DFT results

Task: estimate the PBEsol result for the CoCr(110) surface (P4/mmm) (6.9 Å film) (remark: doubtful).
Answer: surface energy 3.6 J/m2

Q: What does r2SCAN+SOC give for the (100) surface of ThCu2Si2 (P4/nmm) (8.2 Å film) (remark: doubtful: it includes the strain energy of another functional's geometry)?
A: The surface energy is 1.5 J/m2.

Task: estimate the PET-OMAD-S (machine-learned potential) result for the corundum-type gallium oxide(0001) surface (6.7 Å film).
Answer: surface energy 1.0 J/m2

Task: estimate the PBE result for the CaCuP(11-20) surface (P63/mmc) (4.0 Å film).
Answer: surface energy 1.0 J/m2

Task: estimate the TPSS result for the Cd3S2Se(010) surface (Imm2) (18.8 Å film) (remark: doubtful: it includes the strain energy of another functional's geometry).
Answer: surface energy 0.3 J/m2

Q: What does MACE-MPA-0 (machine-learned potential) give for the CePtSi2(001) surface (Cmcm) (8.5 Å film)?
A: The surface energy is 1.2 J/m2.

Q: What does r2SCAN give for the MoW6(110) surface (C2/m) (4.3 Å film) (remark: doubtful: it includes the strain energy of another functional's geometry)?
A: The surface energy is 3.6 J/m2.

Q: What does LDA give for the molybdenum(110) surface (20.1 Å film) (remark: doubtful: it includes the strain energy of another functional's geometry)?
A: The surface energy is 3.4 J/m2.
As measured, Mo (Im-3m) has a mean surface energy of 1.96 J/m² (solid at melting point).

Task: estimate the r2SCAN result for the rhenium(0001) surface (P63/mmc) (11.2 Å film) (remark: doubtful: it includes the strain energy of another functional's geometry).
Answer: surface energy 2.9 J/m2

Q: What does LDA give for the Hg2STe(11-20) surface (P3m1) (8.8 Å film) (remark: doubtful: it includes the strain energy of another functional's geometry)?
A: The surface energy is 0.2 J/m2.

Q: What does LDA give for the thortveitite-type yttrium disilicate(110) surface (10.8 Å film) (remark: doubtful: it includes the strain energy of another functional's geometry)?
A: The surface energy is 1.3 J/m2.

Task: estimate the CHGNet 0.3.0 (machine-learned potential) result for the germanium carbide(11-20) surface (R-3m) (8.1 Å film).
Answer: surface energy 0.4 J/m2

Task: estimate the PBEsol result for the L10 PdPt(110) surface (9.7 Å film).
Answer: surface energy 2.1 J/m2

Q: What does PBEsol give for the SeTe(100) surface (C2) (5.6 Å film)?
A: The surface energy is 0.3 J/m2.

Q: What does r2SCAN+D3(BJ)-ATM give for the (11-20) surface of ilmenite-type MgSnO3 (R-3) (8.0 Å film)?
A: The surface energy is 1.9 J/m2.

Q: What does PBEsol give for the GeMoSi(110) surface (I4mm) (11.5 Å film)?
A: The surface energy is 2.2 J/m2.